When Rb5Pd2Cl9 (space group C2/m) is calculated with r²SCAN, the ρ is 3.35 g cm⁻³, the formation energy with respect to competing phases is 38 meV per atom and the cohesive energy per atom is 3.14 eV/atom. When Cs₄BaEuTe₄ (space group I222) is calculated with GGA-PBE, the ρ is 3.89 g cm⁻³, the formation energy with respect to competing phases is 83 meV per atom and the cohesive energy per atom is 2.88 eV/atom. We ran r²SCAN on Ac₃NS₃ (space group Pmmn) and found that its ρ is 6.61 g cm⁻³, its formation energy with respect to competing phases is 118 meV per atom and its cohesive energy per atom is 5.63 eV/atom. We ran r²SCAN on YMnFe (space group Imma) and found that its ρ is 6.02 g cm⁻³, its formation energy with respect to competing phases is 119 meV per atom, its cohesive energy per atom is 3.94 eV/atom and its density of states at the Fermi level is 1.19 per eV per atom. We ran r²SCAN on Cr₂TaWO₈ (space group Cmmm) and found that its ρ is 7.71 g cm⁻³ and its cohesive energy per atom is 6.36 eV/atom. When Yb₂AlTaO₆ (space group Fm3̄m) is calculated with r²SCAN, the ρ is 9.54 g cm⁻³, the formation energy with respect to competing phases is 100 meV per atom and the cohesive energy per atom is 6.52 eV/atom. When KRuS₂ (space group C2/c) is calculated with r2SCAN+rVV10, the ρ is 3.65 g cm⁻³, the formation energy with respect to competing phases is 126 meV per atom, the cohesive energy per atom is 4.21 eV/atom and the density of states at the Fermi level is 0.47 per eV per atom. When KLaTc₂O₆ (space group P4/mmm) is calculated with r²SCAN, the ρ is 6.28 g cm⁻³ and the cohesive energy per atom is 5.76 eV/atom. We ran r2SCAN+rVV10 on BaHgSn (space group P6₃/mmc) and found that its ρ is 7.57 g cm⁻³, its formation energy with respect to competing phases is -26 meV per atom, its cohesive energy per atom is 2.86 eV/atom and its density of states at the Fermi level is 0.06 per eV per atom. When Laves phase Ti₂Ni₃Si is calculated with GGA-PBE, the ρ is 6.55 g cm⁻³, the formation energy with respect to competing phases is 33 meV per atom, the cohesive energy per atom is 5.52 eV/atom and the density of states at the Fermi level is 1.00 per eV per atom. We ran r²SCAN on Na5Ag2F8 (space group Immm) and found that its ρ is 3.98 g cm⁻³, its formation energy with respect to competing phases is 30 meV per atom and its cohesive energy per atom is 3.58 eV/atom. We ran r2SCAN+rVV10 on CsAu₃Tl₂As₂ (space group R3̄m) and found that its ρ is 9.84 g cm⁻³, its formation energy with respect to competing phases is 21 meV per atom and its cohesive energy per atom is 3.12 eV/atom. We ran r²SCAN on CsBrF2 (space group P4/mmm) and found that its ρ is 3.91 g cm⁻³, its formation energy with respect to competing phases is 19 meV per atom and its cohesive energy per atom is 2.81 eV/atom. We ran r²SCAN on KLiP₂O₆ (space group P2₁) and found that its ρ is 2.38 g cm⁻³, its formation energy with respect to competing phases is 29 meV per atom and its cohesive energy per atom is 5.06 eV/atom. We ran r²SCAN on CsMnCrBr₆ (space group P6₃/mmc) and found that its ρ is 4.22 g cm⁻³, its formation energy with respect to competing phases is 232 meV per atom and its cohesive energy per atom is 2.86 eV/atom. When CsTa₃O₆(SeO₃)₂ (space group P3̄m1) is calculated with r²SCAN, the ρ is 5.99 g cm⁻³ and the cohesive energy per atom is 5.86 eV/atom.